DFT results

free-standing (011) slab of nonpolar orthorhombic (Pbcn) HfO₂ with 12 cation layers, indices based on a 4.9 × 5.7 × 5.2 Å unit cell, bare surfaces | PBEsol on r2SCAN+rVV10 geometries (remark: not checked against measurements) | surface energy (mean of both faces): 1.69 J/m2 | energy relative to the bulk monoclinic (P21/c) phase: 466.0 meV per cation | energy of the crystal that it was cut from relative to the bulk monoclinic (P21/c) phase: 133.1 meV per cation | magnitude of the difference between its faces' vacuum levels: 0.00 eV
free-standing (011) slab of nonpolar orthorhombic (Pbcn) ZrO₂ with 8 cation layers, indexed in a 5.0 × 5.6 × 5.2 Å basis, double-sided H₂O adsorption, 2 per side per 38 Å² cell | r2SCAN+rVV10 (remark: this method missed its lab check; the Pbcn crystal isn't quite a minimum; it may have no barrier to the lower form; only metastable) | surface energy (mean of both faces, relative to the crystal and free H2O at 0 K): 0.41 J/m2
free-standing Hf₀.₅Zr₀.₅O₂ slab (parent phase: polar orthorhombic Pca21, orientation: (101), cation layers: 8), c as the polar axis, Hf layers alternating with Zr layers, 37 Å² surface cell with 1 H₂O added to each side and 1 H⁺ removed from the positive side and placed on the negative side | PBEsol on r2SCAN+rVV10 geometries (remark: not checked against measurements) | surface energy (mean of both faces, relative to the crystal and free H2O at 0 K): 0.83 J/m2 | energy relative to the bulk monoclinic (P21/c) phase and free H2O at 0 K: 292.5 meV per cation | energy of the crystal that it was cut from relative to the bulk monoclinic (P21/c) phase: 55.2 meV per cation | energy change from the bare film (per cell, taking up H2O, negative if favorable): -4.619 eV